Crystal & Symmetry & Case & Functional & Remark & Work function φ [eV] \\
\hline
NbAu4 & - & (0001) film, slab thickness ca. 12 Å, Miller indices {111} in the underlying cubic lattice, Ni substitution at the outermost Au positions & MGGAC & doubtful & 4.0 \\
Ti2PdSi2 & P4/mbm & (100) surface, 12.4 Å film & optB88-vdW & - & 3.9 \\
TiVO4 & Pmma, orthorhombic & (1 0 0) surface, 3.8 Å thick film & DFT-r2SCAN & - & 5.0 \\
LaIr2PdAl4 & R-3m & (10-10) surface, 3.7 Å film & DFT-r2SCAN & - & 3.8 \\
Ag4Zn3 & I4/mmm, tetragonal & (1 0 0) surface, 4.6 Å thick film & HISS & - & 4.1 \\
Ir5Pt & Cmmm & (010) surface, 5.8 Å film & DFT-PBEsol & - & 5.6 \\
ZrPd2In & P4/mmm & (110) surface, 7.2 Å film & DFT-r2SCAN & - & 4.2 \\
TiPd2In & Fm-3m & (110) surface, 9.0 Å film & optB88-vdW & - & 4.4 \\
Ni5GeAs2 & Immm, orthorhombic & (0 0 1) surface, 16.8 Å thick film & vdW-DF3-opt2 & - & 5.1 \\
SrCaAuAl & Amm2, orthorhombic & (0 1 0) surface, 4.4 Å thick film & BLYP & - & 0.9 \\
RhCu3 & I4/mmm & (100) surface, 7.3 Å film & r²SCAN+SOC & - & 4.7 \\
Sc2CuGa2 & P4/mbm, tetragonal & (1 0 0) surface, 6.4 Å thick film & HSE12s & - & 3.4 \\
VW2Si6 & Immm, orthorhombic & (0 1 0) surface, 11.7 Å thick film & DFT-PBEsol & - & 4.4 \\
Au3Ag & I4/mmm, tetragonal & (1 0 0) surface, 4.1 Å thick film & r²SCAN+SOC & doubtful & 5.0 \\
PtPd3Bi8 & R-3, rhombohedral & (0001) surface, 7.8 Å thick film & DFT-PBEsol & - & 4.1 \\
Ba8ZnGa2 & C2/m & (110) surface, 5.5 Å film & DFT-PBEsol & - & 2.3 \\